First-principles data

Cs2MoCdF6 in Fm-3m, #225 was studied in r2SCAN (remark: doubtful), where its formation energy from the elements equals -2.56 eV per atom. Within PBE+U, Zn4InCrO7 in P6_3/mmc, #194 is found to have a formation energy from the elements of -1.87 eV per atom. NiRu in P4/mmm, #123 was studied in SevenNet-0 (machine-learned potential), where its formation energy from the elements equals 0.14 eV per atom. Within PBE+U, Cs2Co2O3 in Pnma is found to have a formation energy from the elements of -1.39 eV per atom. Within PBE+U, Sr3SmV2O9 in P6_3/mmc, #194 is found to have a formation energy from the elements of -3.03 eV per atom. CsCuF2 in R-3m, #166 was studied in LDA, where its formation energy from the elements equals -1.77 eV per atom. Ta3IrSi4 in Pm, #6 was studied in vdW-DF-cx (remark: doubtful: it includes the strain energy of another functional's geometry), where its formation energy from the elements equals -0.36 eV per atom. CaSnZr2Se6 in P4/mmm, #123 was studied in SCAN (remark: doubtful: it includes the strain energy of another functional's geometry), where its formation energy from the elements equals -1.03 eV per atom. Within AM05, ordered Cs0.5K0.5AsF6 in P-1, #2 (remark: doubtful: it includes the strain energy of another functional's geometry) is found to have a formation energy from the elements of -2.47 eV per atom. Within PET-OMat-S (machine-learned potential), Y4InN5 in R-3m, #166 is found to have a formation energy from the elements of -1.39 eV per atom. Within PBEsol, Ni3ZnO4 in Pm-3n (remark: doubtful: it includes the strain energy of another functional's geometry) is found to have a formation energy from the elements of -0.96 eV per atom. Sr2ZrSnO6 in P4/mcc, #124 was studied in MACE-MPA-0 (machine-learned potential), where its formation energy from the elements equals -2.88 eV per atom. Eu2Ni12P7 in P-6, #174 was studied in PBE+U, where its formation energy from the elements equals -0.66 eV per atom. Within PBEsol, ordered Sn0.25Ge0.5Si0.25O2 in Pmmn, #59 is found to have a formation energy from the elements of -1.94 eV per atom. EuIr2In9 in P6/mmm, #191 was studied in PBE+U, where its formation energy from the elements equals -0.22 eV per atom. Ru3NiGeSi3 in Pm was studied in PET-OMat-S (machine-learned potential), where its formation energy from the elements equals -0.46 eV per atom. CaZrO2Se in Amm2, #38 was studied in PBE, where its formation energy from the elements equals -2.51 eV per atom. Cu2Sb-type MnAlGe in P4/nmm, #129 was studied in SevenNet-l3i5 (machine-learned potential), where its formation energy from the elements equals -0.24 eV per atom. Within r2SCAN+D3(BJ), InGaS3 in R32, #155 (remark: doubtful: it includes the strain energy of another functional's geometry) is found to have a formation energy from the elements of -0.77 eV per atom. MgLaYO4 in I4mm, #107 was studied in LDA (remark: doubtful: it includes the strain energy of another functional's geometry), where its formation energy from the elements equals -3.49 eV per atom. Within WC, Ga3Al4As7 in R3m (R3m order with 43% unlike pairs) (remark: doubtful: it includes the strain energy of another functional's geometry) is found to have a formation energy from the elements of -0.38 eV per atom. Within PET-MAD-S 1.6+D3(BJ) (machine-learned potential), InGa2As3 in Cm, #8 is found to have a formation energy from the elements of -0.38 eV per atom. Within r2SCAN+D3(BJ), β-InSe in P6_3/mmc, #194 (remark: doubtful: it includes the strain energy of another functional's geometry) is found to have a formation energy from the elements of -0.67 eV per atom. Experiment gives InSe (rhombohedral, R3m) a formation enthalpy of -118 kJ/mol (298 K). Within PBE, a sheet of PbO is found to have a formation energy from the elements of -1.12 eV per atom. In4Ga2P5As in Pm, #6 was studied in PET-OMAD-S (machine-learned potential), where its formation energy from the elements equals -0.25 eV per atom. YSc2Al3N6 in Cm was studied in PBEsol, where its formation energy from the elements equals -1.50 eV per atom. Within PET-OMat-S (machine-learned potential), SrPbTi2S6 in P4/mmm, #123 is found to have a formation energy from the elements of -1.14 eV per atom. ordered Ga0.5Al0.5Sb in P3m1, #156 was studied in PBEsol, where its formation energy from the elements equals -0.11 eV per atom. Within PET-OMat-S (machine-learned potential), Ge2SiN4 in Pm is found to have a formation energy from the elements of -0.44 eV per atom. Within PBE, Tl5Cl4I in P4/mmm is found to have a formation energy from the elements of -0.90 eV per atom. Within PBEsol, Ga5AlN6 in R3, #146 is found to have a formation energy from the elements of -0.77 eV per atom. Within PBEsol, SrAl2ZrO6 in Imm2 is found to have a formation energy from the elements of -3.18 eV per atom.